Relaxed structures from a DFT study of Sn on Zn's site at the perfect basal screw dislocation in ZnO (P63mc)

They can include metastable forms and reference structures, such as a clean host or a free molecule. Learned potentials proposed many of the starting structures, and made any amorphous part.

The defect in the dipole's cell (O288SnZn287), relaxed in r2SCAN:
576
Lattice="16.8602 -15.5683 1.6174 16.7856 15.5684 -1.618 0 0 12.941" pbc="T T T"
O 23.57 7.486 -0.687
Zn 10.486 8.084 -0.65
O 12.351 7.469 -0.464
Zn 21.708 8.117 -0.48
O 21.717 10.091 -0.467
Zn 12.356 10.681 -0.478
O 21.713 4.89 -0.376
Zn 12.359 5.494 -0.392
O 17.968 7.481 -0.382
Zn 16.098 8.099 -0.378
O 16.103 10.073 -0.385
Zn 17.969 10.7 -0.379
O 16.103 4.879 -0.296
Zn 17.967 5.508 -0.291
O 17.966 12.674 -0.302
Zn 16.096 13.29 -0.297
O 12.335 2.277 -0.178
Zn 21.663 2.924 -0.178
O 17.955 2.285 -0.117
Zn 16.088 2.908 -0.117
O 16.132 -0.305 0.14
Zn 17.998 0.317 0.14
O 21.742 -0.309 0.207
Zn 12.381 0.317 0.201
O 3.935 2.287 0.208
Zn 30.127 2.905 0.165
O 17.996 -2.897 0.315
Zn 16.126 -2.277 0.305
O 26.433 2.232 0.255
O 12.386 -2.903 0.386
Zn 21.734 -2.295 0.41
O 10.537 -0.301 0.416
Zn 23.592 0.236 0.359
Zn 7.713 2.864 0.461
O 23.61 -2.873 0.62
Zn 10.529 -2.265 0.583
O 7.714 4.841 0.59
Zn 26.426 5.521 0.581
O 10.528 -5.488 0.674
Zn 23.617 -4.86 0.661
O 27.352 -5.505 0.946
Zn 24.513 8.102 0.939
Zn 6.795 -4.85 0.966
O 6.789 -2.873 1.011
Zn 27.354 -2.281 1.043
O 24.522 4.914 1.01
Zn 9.548 5.473 1.01
O 9.544 7.452 0.968
O 20.772 7.492 1.138
O 13.298 10.064 1.137
O 29.212 -2.913 1.235
Zn 4.926 -2.269 1.224
O 27.35 -0.312 1.207
O 13.301 4.873 1.225
Zn 20.766 5.523 1.242
O 15.162 7.475 1.24
Zn 13.293 8.09 1.153
Zn 18.901 8.108 1.236
O 18.908 10.082 1.238
Zn 15.163 10.69 1.234
Zn 20.774 10.707 1.152
Zn 6.782 0.354 1.29
O 9.486 2.246 1.258
Sn 24.649 2.845 1.286
O 18.907 4.886 1.327
Zn 15.165 5.501 1.321
O 15.161 12.665 1.319
Zn 18.903 13.297 1.317
O 4.939 -0.295 1.433
Zn 29.206 0.297 1.418
O 20.746 2.284 1.445
Zn 13.283 2.906 1.44
O 32.963 -0.306 1.484
Zn 1.184 0.321 1.493
O 15.148 2.284 1.5
Zn 18.878 2.914 1.503
O 15.203 -13.287 1.74
Zn 18.938 -12.653 1.75
O 13.329 -0.307 1.822
O 18.94 -0.304 1.761
Zn 15.19 0.316 1.756
Zn 20.802 0.328 1.827
O 29.201 2.263 1.798
Zn 4.879 2.916 1.828
O 18.947 -10.68 1.916
Zn 15.209 -10.067 1.917
O 15.191 -2.9 1.924
Zn 18.932 -2.278 1.932
O 13.341 -10.696 2.004
Zn 20.813 -10.058 2.003
O 15.197 -8.093 1.999
Zn 18.941 -7.47 2.007
O 18.939 -5.495 2.006
Zn 15.197 -4.873 2.007
O 20.796 -2.909 2.027
Zn 13.323 -2.277 2.002
O 24.587 -0.279 2.046
Zn 9.548 0.334 2.023
Zn 27.39 2.893 2.005
O 20.81 -8.084 2.105
Zn 13.331 -7.469 2.082
O 13.331 -5.496 2.1
Zn 20.809 -4.886 2.094
O 6.71 2.253 2.053
O 9.572 -2.887 2.204
Zn 24.562 -2.269 2.244
O 27.33 4.859 2.208
Zn 6.762 5.474 2.212
O 9.585 -8.09 2.261
Zn 24.552 -7.481 2.3
O 24.554 -5.499 2.279
Zn 9.586 -4.862 2.291
O 7.732 -5.49 2.583
Zn 26.41 -4.879 2.567
Zn 7.742 -2.245 2.635
O 10.505 4.855 2.627
O 23.57 7.479 2.561
Zn 10.486 8.081 2.585
O 26.396 -2.901 2.656
Zn 23.552 5.526 2.696
O 3.985 -2.886 2.839
Zn 12.36 5.493 2.843
O 12.352 7.468 2.771
Zn 21.707 8.116 2.759
O 21.718 10.088 2.769
Zn 12.356 10.678 2.757
Zn 30.152 -2.287 2.857
O 7.791 -0.273 2.867
Zn 26.374 0.304 2.85
Zn 10.482 2.894 2.876
O 16.102 4.88 2.939
O 21.702 4.893 2.865
Zn 17.966 5.509 2.945
O 17.968 7.483 2.854
Zn 16.097 8.099 2.858
O 16.103 10.073 2.85
Zn 17.969 10.7 2.857
O 17.967 12.674 2.933
Zn 16.097 13.289 2.938
O 30.158 -0.316 3.032
O 23.42 2.202 2.99
O 2.128 -0.299 3.107
Zn 3.992 0.336 3.058
Zn 32.02 0.31 3.104
O 12.336 2.277 3.056
O 17.949 2.286 3.122
Zn 16.083 2.909 3.119
Zn 21.607 2.931 3.1
O 18.003 -13.281 3.367
Zn 16.139 -12.661 3.357
O 16.13 -0.305 3.376
Zn 12.382 0.316 3.436
Zn 17.996 0.317 3.377
O 3.936 2.287 3.443
Zn 30.139 2.905 3.421
O 16.142 -10.689 3.535
Zn 18.009 -10.063 3.534
O 17.994 -2.9 3.55
Zn 16.126 -2.278 3.54
O 21.722 -0.33 3.452
O 21.753 -10.68 3.62
Zn 12.412 -10.064 3.625
O 18.003 -8.089 3.625
Zn 16.135 -7.469 3.616
O 16.134 -5.495 3.625
Zn 18.002 -4.875 3.623
O 12.385 -2.905 3.621
Zn 21.731 -2.302 3.648
O 26.299 2.238 3.598
O 12.387 -8.093 3.699
Zn 21.756 -7.476 3.723
O 21.753 -5.497 3.714
Zn 12.39 -4.877 3.716
O 10.537 -0.301 3.651
Zn 23.567 0.285 3.656
Zn 7.714 2.863 3.696
Zn 10.529 -2.265 3.818
O 7.714 4.841 3.825
Zn 26.37 5.474 3.839
O 23.613 -8.115 3.919
Zn 10.525 -7.47 3.891
O 10.526 -5.495 3.912
Zn 23.615 -4.87 3.899
O 23.603 -2.889 3.865
O 27.353 -5.51 4.18
Zn 6.795 -4.852 4.202
O 6.789 -2.874 4.246
Zn 9.549 5.47 4.245
O 9.545 7.449 4.204
Zn 24.518 8.105 4.184
Zn 27.356 -2.285 4.279
O 24.533 4.829 4.269
O 27.364 -0.318 4.445
O 20.771 7.49 4.376
Zn 13.293 8.089 4.389
O 13.299 10.063 4.373
Zn 20.776 10.703 4.39
O 29.214 -2.917 4.471
Zn 4.926 -2.269 4.46
Zn 6.782 0.354 4.526
O 9.486 2.245 4.492
Zn 24.529 2.854 4.511
O 13.3 4.873 4.461
Zn 20.76 5.52 4.492
O 15.162 7.475 4.475
Zn 18.901 8.107 4.474
O 18.909 10.081 4.474
Zn 15.163 10.69 4.469
O 18.9 4.888 4.565
Zn 15.165 5.501 4.557
O 15.162 12.664 4.554
Zn 18.905 13.296 4.552
O 4.939 -0.296 4.668
O 32.966 -0.307 4.718
Zn 1.186 0.32 4.728
Zn 29.21 0.308 4.654
O 15.146 2.284 4.737
O 20.707 2.274 4.713
Zn 13.281 2.906 4.676
Zn 18.856 2.917 4.754
O 15.208 -13.29 4.978
Zn 18.939 -12.654 4.984
O 18.926 -0.311 5.001
Zn 15.189 0.315 4.992
O 29.168 2.272 5.025
O 13.328 -0.308 5.057
Zn 20.788 0.319 5.065
Zn 4.88 2.916 5.062
O 13.342 -10.696 5.242
O 18.947 -10.681 5.152
Zn 15.21 -10.065 5.153
Zn 20.813 -10.06 5.238
O 15.197 -8.092 5.234
Zn 18.941 -7.47 5.241
O 18.939 -5.495 5.242
Zn 15.196 -4.875 5.242
O 15.189 -2.902 5.159
Zn 13.322 -2.278 5.237
Zn 18.929 -2.283 5.169
Zn 27.318 2.895 5.21
O 20.809 -8.086 5.341
Zn 13.331 -7.472 5.318
O 13.33 -5.499 5.335
Zn 20.809 -4.885 5.333
O 20.794 -2.909 5.272
O 24.611 -0.301 5.274
Zn 9.548 0.333 5.258
O 6.711 2.253 5.288
O 9.572 -2.887 5.439
Zn 6.763 5.472 5.447
O 9.577 -8.117 5.499
Zn 24.553 -7.486 5.536
O 24.556 -5.506 5.515
Zn 9.587 -4.861 5.527
Zn 24.566 -2.276 5.479
O 27.33 4.857 5.452
O 7.733 -5.489 5.82
Zn 26.412 -4.884 5.802
O 23.574 7.455 5.792
Zn 10.487 8.079 5.821
O 26.399 -2.908 5.891
Zn 7.742 -2.246 5.871
O 10.505 4.854 5.863
Zn 23.58 5.478 5.892
O 12.353 7.467 6.007
Zn 21.718 8.103 5.995
O 21.72 10.08 6.004
Zn 12.356 10.68 5.991
O 3.986 -2.89 6.075
Zn 30.153 -2.285 6.089
O 7.791 -0.274 6.103
Zn 26.375 0.327 6.068
O 23.514 2.235 6.118
Zn 10.481 2.893 6.112
O 21.714 4.883 6.098
Zn 12.359 5.493 6.079
O 17.967 7.483 6.091
Zn 16.097 8.099 6.094
O 16.103 10.073 6.085
Zn 17.97 10.698 6.093
O 16.099 4.881 6.175
Zn 17.963 5.51 6.185
O 17.969 12.673 6.168
Zn 16.099 13.289 6.172
O 2.131 -0.301 6.342
O 30.164 -0.314 6.263
Zn 3.993 0.336 6.294
Zn 32.025 0.313 6.338
O 12.335 2.277 6.293
Zn 21.684 2.91 6.303
O 17.936 2.283 6.371
Zn 16.075 2.91 6.36
O 18.007 -13.282 6.603
Zn 16.144 -12.66 6.595
O 16.125 -0.308 6.613
Zn 17.99 0.316 6.616
Zn 30.124 2.906 6.636
O 21.75 -0.313 6.682
Zn 12.381 0.316 6.671
O 3.939 2.286 6.679
O 16.145 -10.688 6.77
Zn 18.011 -10.061 6.769
O 17.992 -2.9 6.789
Zn 16.124 -2.279 6.776
Zn 23.594 0.332 6.846
O 26.302 2.246 6.815
O 21.754 -10.681 6.855
Zn 12.401 -10.069 6.859
O 12.387 -8.096 6.933
O 18.004 -8.087 6.861
Zn 16.135 -7.469 6.851
O 16.133 -5.495 6.86
O 21.755 -5.5 6.95
Zn 18.002 -4.875 6.859
O 12.384 -2.908 6.856
Zn 21.743 -2.287 6.881
O 10.536 -0.301 6.886
Zn 7.713 2.864 6.932
Zn 21.756 -7.478 6.958
Zn 12.388 -4.88 6.951
Zn 10.522 -7.479 7.118
O 10.525 -5.502 7.145
Zn 23.616 -4.873 7.134
O 23.605 -2.894 7.099
Zn 10.529 -2.265 7.053
O 7.714 4.841 7.062
Zn 26.373 5.48 7.071
O 23.613 -8.117 7.155
O 27.355 -5.512 7.416
Zn 6.794 -4.851 7.438
O 9.546 7.45 7.44
Zn 24.515 8.097 7.409
O 6.789 -2.874 7.482
Zn 27.359 -2.278 7.506
O 24.542 4.838 7.507
Zn 9.549 5.471 7.481
O 20.773 7.484 7.61
Zn 13.293 8.089 7.624
O 13.299 10.063 7.607
Zn 20.776 10.701 7.622
O 29.215 -2.915 7.704
Zn 4.926 -2.269 7.696
O 27.371 -0.311 7.664
O 9.486 2.246 7.729
Zn 24.544 2.861 7.674
O 13.299 4.873 7.697
Zn 20.771 5.511 7.716
O 15.162 7.475 7.711
Zn 18.905 8.104 7.708
O 18.91 10.079 7.709
Zn 15.164 10.69 7.704
Zn 6.782 0.354 7.761
O 18.907 4.886 7.799
Zn 15.163 5.501 7.794
O 15.165 12.664 7.788
Zn 18.904 13.296 7.788
O 4.939 -0.296 7.905
Zn 29.217 0.309 7.883
O 20.744 2.279 7.924
Zn 13.279 2.906 7.914
O 32.97 -0.307 7.951
Zn 1.19 0.321 7.962
O 15.142 2.284 7.978
Zn 18.886 2.913 7.977
O 15.2 -13.286 8.208
Zn 18.943 -12.652 8.219
O 18.939 -0.307 8.233
Zn 15.186 0.315 8.229
O 13.325 -0.309 8.293
Zn 20.802 0.325 8.289
O 29.175 2.273 8.252
Zn 4.88 2.917 8.299
O 18.95 -10.68 8.386
Zn 15.208 -10.065 8.386
O 15.188 -2.902 8.395
Zn 18.934 -2.281 8.401
Zn 27.327 2.902 8.405
O 13.343 -10.694 8.473
Zn 20.815 -10.059 8.474
O 15.197 -8.091 8.469
Zn 13.33 -7.472 8.55
Zn 18.943 -7.468 8.477
O 18.942 -5.492 8.477
Zn 15.196 -4.875 8.477
O 20.8 -2.902 8.502
Zn 13.321 -2.279 8.471
O 24.617 -0.29 8.488
Zn 9.548 0.334 8.493
O 6.71 2.253 8.524
O 20.81 -8.086 8.577
O 13.33 -5.499 8.57
Zn 20.811 -4.879 8.565
O 9.58 -8.111 8.735
O 9.572 -2.888 8.673
Zn 24.568 -2.266 8.702
O 27.336 4.86 8.684
Zn 6.763 5.475 8.683
Zn 24.553 -7.486 8.771
O 24.557 -5.506 8.75
Zn 9.585 -4.864 8.758
Zn 26.412 -4.881 9.034
O 23.574 7.463 9.026
O 7.732 -5.494 9.053
O 26.4 -2.904 9.118
Zn 7.743 -2.245 9.105
O 10.505 4.855 9.099
Zn 23.581 5.488 9.107
Zn 10.486 8.083 9.056
O 12.352 7.469 9.242
Zn 21.716 8.104 9.227
O 21.72 10.081 9.239
Zn 12.358 10.679 9.226
O 3.986 -2.892 9.31
Zn 30.157 -2.286 9.321
O 7.791 -0.274 9.338
Zn 26.384 0.327 9.281
O 23.525 2.239 9.317
Zn 10.48 2.894 9.349
O 21.718 4.888 9.335
Zn 12.359 5.495 9.315
O 17.968 7.481 9.324
Zn 16.098 8.099 9.329
O 16.103 10.073 9.321
Zn 17.969 10.699 9.327
O 16.102 4.879 9.41
Zn 17.966 5.507 9.415
O 17.967 12.674 9.404
Zn 16.097 13.29 9.409
O 30.171 -0.315 9.492
Zn 3.991 0.337 9.529
O 12.334 2.277 9.53
Zn 21.695 2.917 9.525
O 2.129 -0.3 9.579
Zn 32.032 0.313 9.57
O 17.953 2.284 9.596
Zn 16.088 2.908 9.591
O 18.008 -13.281 9.835
Zn 16.147 -12.658 9.82
O 16.13 -0.306 9.847
Zn 17.995 0.316 9.845
O 21.757 -0.309 9.913
Zn 12.38 0.317 9.907
O 3.936 2.287 9.914
Zn 30.144 2.911 9.852
O 16.147 -10.686 10.002
Zn 18.013 -10.059 10.003
O 17.995 -2.898 10.021
Zn 16.126 -2.279 10.01
O 26.325 2.248 10.02
O 21.754 -10.679 10.092
Zn 12.406 -10.064 10.09
O 18.005 -8.086 10.095
Zn 16.136 -7.468 10.085
O 16.135 -5.493 10.095
Zn 18.003 -4.873 10.093
O 12.385 -2.905 10.092
Zn 21.746 -2.285 10.113
O 10.536 -0.301 10.121
Zn 23.601 0.334 10.055
O 12.389 -8.092 10.168
Zn 21.757 -7.475 10.193
O 21.756 -5.496 10.183
Zn 12.391 -4.877 10.185
Zn 7.713 2.865 10.168
Zn 10.526 -7.47 10.348
O 23.61 -2.888 10.327
Zn 10.529 -2.265 10.287
O 7.714 4.842 10.297
Zn 26.38 5.499 10.293
O 23.614 -8.113 10.392
O 10.527 -5.495 10.379
Zn 23.618 -4.87 10.365
Zn 24.517 8.113 10.636
O 27.354 -5.507 10.651
Zn 6.793 -4.85 10.669
O 6.788 -2.873 10.715
Zn 27.365 -2.287 10.732
O 24.545 4.854 10.733
Zn 9.548 5.474 10.716
O 9.545 7.453 10.675
Zn 24.578 2.886 10.83
O 20.771 7.487 10.844
O 13.298 10.064 10.844
O 29.221 -2.916 10.938
Zn 4.926 -2.268 10.929
O 27.382 -0.318 10.877
O 13.301 4.874 10.932
Zn 20.763 5.516 10.943
O 15.162 7.475 10.946
Zn 13.293 8.09 10.86
Zn 18.902 8.107 10.942
O 18.909 10.081 10.944
Zn 15.163 10.691 10.94
Zn 20.775 10.705 10.854
Zn 6.782 0.354 10.996
O 9.485 2.246 10.965
O 18.906 4.883 11.033
Zn 15.165 5.5 11.028
O 15.161 12.665 11.024
Zn 18.903 13.297 11.023
O 4.938 -0.295 11.139
Zn 29.229 0.308 11.111
Zn 13.283 2.906 11.147
O 32.964 -0.306 11.191
Zn 1.185 0.321 11.199
O 15.147 2.284 11.208
O 20.76 2.279 11.151
Zn 18.892 2.911 11.207
O 15.214 -13.287 11.438
Zn 18.938 -12.652 11.456
O 13.328 -0.307 11.528
O 18.94 -0.306 11.465
Zn 15.19 0.316 11.462
Zn 20.8 0.322 11.515
O 29.215 2.271 11.472
Zn 4.879 2.917 11.534
O 18.948 -10.68 11.622
Zn 15.215 -10.063 11.62
O 15.19 -2.9 11.63
Zn 18.933 -2.28 11.636
Zn 27.381 2.918 11.579
O 13.349 -10.69 11.703
Zn 20.814 -10.057 11.709
O 15.2 -8.089 11.704
Zn 18.942 -7.467 11.713
O 18.942 -5.491 11.712
Zn 15.198 -4.874 11.712
O 20.801 -2.9 11.732
Zn 13.323 -2.277 11.706
O 24.616 -0.281 11.72
Zn 9.548 0.333 11.729
O 20.81 -8.084 11.812
Zn 13.333 -7.469 11.784
O 13.331 -5.496 11.805
Zn 20.811 -4.879 11.798
O 6.709 2.253 11.759
O 9.573 -2.883 11.909
Zn 24.573 -2.274 11.929
O 27.343 4.87 11.903
Zn 6.762 5.476 11.918
O 9.582 -8.097 11.967
Zn 24.553 -7.479 12.007
O 24.557 -5.497 11.986
Zn 9.588 -4.857 11.993
O 7.733 -5.482 12.287
Zn 26.414 -4.875 12.271
Zn 7.742 -2.246 12.34
O 10.505 4.855 12.333
Zn 23.552 5.523 12.299
O 26.405 -2.894 12.353
O 3.985 -2.888 12.544
Zn 26.415 0.294 12.497
Zn 30.152 -2.287 12.56
O 7.791 -0.273 12.573
O 23.557 2.287 12.582
Zn 10.482 2.894 12.582
O 30.156 -0.315 12.737
O 2.128 -0.299 12.814
Zn 3.991 0.337 12.764
Zn 32.02 0.312 12.81
O 18.004 -13.281 13.072
Zn 16.139 -12.661 13.062
O 16.144 -10.688 13.24
Zn 18.01 -10.061 13.239
O 21.754 -10.679 13.326
Zn 12.42 -10.059 13.321
O 18.003 -8.088 13.33
Zn 16.135 -7.468 13.323
O 16.135 -5.493 13.331
Zn 18.003 -4.872 13.329
O 12.391 -8.088 13.404
Zn 21.757 -7.473 13.428
O 21.758 -5.493 13.417
Zn 12.393 -4.875 13.421
O 23.613 -8.113 13.625
Zn 10.53 -7.46 13.581
